crystal  case  method  remark  result
(101)-oriented alpha-cristobalite SiO₂ with 4.9 Q3 Si-OH surface sites per nm²  band of the bend of CH bonded to two C and Ru (mixed with the Si-O stretch of OH bonded to Ru and Si; the 5th highest in wavenumber of 5 such; 7 modes per cell) at the reacting site after the step O-H* + RuCp2 → O-Ru(C5H5)* + CpH, supercell cross-section 1.6 nm²  PBEsol  such values missed their lab check in r2SCAN+rVV10; the product may have lower forms  harmonic band position averaged over modes with intensities as weights 829 cm^-1
H-covered Si(001)-2×1  band of the Ge-H stretch of GeH2 bonded to two Si (the higher in wavenumber of 2 such; one mode per cell) at the reacting site before the step H* + H* → H2(g) (with one atom from each of two neighbouring top atoms that aren't dimerised (SiH-H and GeH-H); each site atom also has an outer H), 2.4 nm² cell  PBEsol  -  harmonic vibrational frequency 2051 cm^-1
beta-Si₃N₄  defect pair of a carbon dopant on a silicon site and a vacancy on the nitrogen sublattice (CSi–VN), charge +3, Cs symmetry, local vibrational mode: the 2nd highest of 2  RPBE at r²SCAN's lattice  -  harmonic frequency 1232 cm^-1
4H-SiC(0001), with one OH on each top Si atom  band of the bend of OH bonded to Si (2 modes per cell) at the reacting site after the step O-H* + SiMe3(NMe2) → O-SiMe3* + HNMe2, 1.0 nm² cell  r²SCAN+rVV10  an idealized termination; the product may have lower forms  harmonic band position averaged over modes with intensities as weights 949 cm^-1